Simulation summary

crystal	case	theory	remark	result
H-transfer step from adsorbed CC(O)CCHO to the Ir(100) surface, CC(O)CCHO* → CC(O)CCO* + H*	-	RPBE//rev-vdW-DF2	-	reaction barrier measured from the adsorbed reactant 0.96 eV
reaction Al(C2H5)(Cp)* → Al(C2H5)* + (Cp)* on Al-terminated NiAl(100)	-	r2SCAN+rVV10//rev-vdW-DF2	the same calculation in rev-vdW-DF2 missed its lab check; an adsorbate's ring lies on the surface, and has nearly left its metal	reaction barrier measured from the adsorbed reactant 0.37 eV
reaction AlH* → Al* + H* on the Al/Ru-terminated RuAl(110) surface	-	r2SCAN+rVV10//rev-vdW-DF2	the same calculation in rev-vdW-DF2 missed its lab check; the slab's lower magnetic state isn't used	reaction barrier measured from the adsorbed reactant 0.02 eV
reaction chd* → cyclo[CH2CHCHCHCHCH]* + H* on Ru(0001) precovered with 2.9 tmm per nm²	1.02 nm² cell, chd: 1,3-cyclohexadiene, tmm: trimethylenemethane	RPBE//rev-vdW-DF2	the reactant is unbound in this method, so this means little	reaction barrier measured from the adsorbed reactant 3.34 eV
F-transfer step from adsorbed Zn(C₂H₅)₂F to the W(110) surface, Zn(C₂H₅)₂F* → Zn(C₂H₅)₂* + F*	-	rev-vdW-DF2	this method missed its lab check; an adsorbate has partly split; further bonds break past the saddle	reaction barrier measured from the adsorbed reactant 0.05 eV
elementary step Mo(C₆H₆)₂* + * → Mo(C₆H₆)* + C₆H₆* on Mo(111)	-	RPBE//rev-vdW-DF2	the path may rise further; only an estimate, as no saddle converged; the reactant is unbound in this method, so this means little	reaction barrier measured from the adsorbed reactant 1.53 eV
SiHCl₃* → SiCl₃* + H* step on NiSi(111) with Ni/Si termination and a dmap precoverage of 1.9 nm⁻²	1.54 nm² cell, dmap: 1-dimethylamino-2-propoxide	optB88-vdW//rev-vdW-DF2	the same calculation in rev-vdW-DF2 missed its lab check on clean surfaces' barriers; the layer has a lower arrangement that the search missed; the barrier may be too low, as DFT didn't follow the whole path	reaction barrier measured from the adsorbed reactant 0.38 eV; transition-state energy referenced to the vapor-phase reactant -0.16 eV
elementary step BH₂N(C(CH₃)(NCH₃))(CH₃)* → BH₂* + Me-amd* on the (111) surface of rhodium	Me-amd: N,N'-dimethylacetamidinate	rev-vdW-DF2	this method missed its lab check; a lower, chelated state may have been missed	reaction barrier measured from the adsorbed reactant 0.81 eV
reaction MoH* → Mo* + H* on Mo/Si-terminated tetragonal MoSi2(110)	-	RPBE//rev-vdW-DF2	the top lies below the separated reactants or products	reaction barrier measured from the adsorbed reactant 0.31 eV
*CH₂CH → *CH₂C + *H on Ni₂Al₃(101̄1) (Al-terminated)	-	r2SCAN+rVV10//rev-vdW-DF2	the same calculation in rev-vdW-DF2 missed its lab check	reaction barrier measured from the adsorbed reactant 0.79 eV
elementary step SiIOCH(CH₃)₂* → SiOCH(CH₃)₂* + I* at the Si/Ti-terminated (0001) surface of Ti₅Si₃	-	optB88-vdW//rev-vdW-DF2	the same calculation in rev-vdW-DF2 missed its lab check; the program warned about an electronic state	reaction barrier measured from the adsorbed reactant 0.86 eV
reaction Co(iPr-amd)2* → Co(CH3CH(CH3)NC(CH2)NCH(CH3)CH3)(iPr-amd)* + H* on Si-terminated CoSi2(111) precovered with 2.0 N(CH3)2 per nm²	1.49 nm² cell, iPr-amd: N,N'-diisopropylacetamidinate	optB88-vdW//rev-vdW-DF2	the same calculation in rev-vdW-DF2 missed its lab check on clean surfaces' barriers	reaction barrier measured from the adsorbed reactant 1.13 eV; transition-state energy referenced to the vapor-phase reactant -0.65 eV
reaction Co(Me-amd)2* → Co(CH3NC(CH3)NCH2)(Me-amd)* + H* on Co/Si-terminated CoSi(100) precovered with 5.1 CH3 per nm²	1.56 nm² cell, Me-amd: N,N'-dimethylacetamidinate	r2SCAN+rVV10//rev-vdW-DF2	the same calculation in rev-vdW-DF2 missed its lab check on clean surfaces' barriers; the energy of spin polarization is rev-vdW-DF2's; the slab's lower magnetic state isn't used; may be bound too weakly, as this method favours another spin	reaction barrier measured from the adsorbed reactant 1.18 eV
reaction SiH2SiH2* → 2 SiH2* on Si-terminated ZrSi2(021) (axes c < a < b)	-	rev-vdW-DF2	this method missed its lab check; a much lower path may exist	reaction barrier measured from the adsorbed reactant 1.56 eV
the reaction SiH2I2* → SiH2I* + I* on Si-terminated TaSi2(10-12) precovered with 7.9 Br per nm²	1.53 nm² cell	RPBE//rev-vdW-DF2	the surface itself rearranges; an adsorbed state may be short-lived; it may split as it lands; the layer has a lower arrangement that the search missed; the layer rearranges into a higher form than its reference, and a lower one may exist; may include a further rebuilding of the surface; only an estimate, as no saddle converged; the reactant is unbound in this method, so this means little	reaction barrier measured from the adsorbed reactant 3.77 eV
the reaction SiH3CH3* → SiH2CH3* + H* on Ni-terminated δ-Ni2Si(100) (axes b < a < c) precovered with 7.6 CH3 per nm²	1.05 nm² cell	RPBE//rev-vdW-DF2	the layer rearranges into a higher form than its reference, and a lower one may exist; the search may have missed a lower arrangement of the layer; getting through the layer probably has a higher barrier; the reactant is unbound in this method, so this means little	reaction barrier measured from the adsorbed reactant 1.59 eV
the reaction MoI4* → MoI3* + I* on Si-terminated Mo3Si(110) precovered with 14.8 H per nm²	1.35 nm² cell	optB88-vdW//rev-vdW-DF2	the same calculation in rev-vdW-DF2 missed its lab check on clean surfaces' barriers; the layer rearranges into a higher form than its reference, and a lower one may exist; an adsorbed state may be short-lived	reaction barrier measured from the adsorbed reactant 0.59 eV
the reaction CH3N(CH2)CH3* → CH3N(CH2)CH2* + H* on Al/Cu-terminated θ-CuAl2(101)	-	optB88-vdW//rev-vdW-DF2	the same calculation in rev-vdW-DF2 missed its lab check	reaction barrier measured from the adsorbed reactant 1.17 eV
reaction Hf(NH2)CpCl3* → Hf(NH2)CpCl2* + Cl* on Hf/N-terminated HfN(100)	-	r2SCAN+rVV10//rev-vdW-DF2	the same calculation in rev-vdW-DF2 missed its lab check	reaction barrier measured from the adsorbed reactant 0.44 eV
hydrogen transfer from adsorbed Ta(CH₃O)₂(NH₃) to the N-terminated ε-TaN(101̄1) surface to form adsorbed Ta(CH₃O)₂(NH₂)	-	r2SCAN+rVV10//rev-vdW-DF2	the same calculation in rev-vdW-DF2 missed its lab check	reaction barrier measured from the adsorbed reactant 0.64 eV
the reaction AlH2(Cp)* → AlH2* + (Cp)* on Al/Cu-terminated η2-CuAl(001) (axes b < c < a)	-	optB88-vdW//rev-vdW-DF2	the same calculation in rev-vdW-DF2 missed its lab check; the saddle has no imaginary mode on a rigid slab	reaction barrier measured from the adsorbed reactant 0.47 eV; transition-state energy referenced to the vapor-phase reactant -1.72 eV
reaction Al(MeCp)Cl2* → AlCl2* + (MeCp)* on Al-terminated D023-ZrAl3(110)	-	rev-vdW-DF2	this method missed its lab check	reaction barrier measured from the adsorbed reactant 0.43 eV; transition-state energy referenced to the vapor-phase reactant -1.97 eV
reaction H2* → 2 H* on Si-terminated PtSi(011) (axes b < a < c) precovered with 6.3 Cl per nm²	lateral cell area: 1.58 nm²	rev-vdW-DF2	this method missed its lab check on clean surfaces' barriers; the surface itself rearranges	reaction barrier measured from the adsorbed reactant 0.62 eV; reverse barrier referenced to the products adsorbed separately 0.65 eV; transition-state energy referenced to the vapor-phase reactant 0.57 eV; coverage-induced shift of the transition-state energy from its clean-surface value, both relative to the gas phase 0.20 eV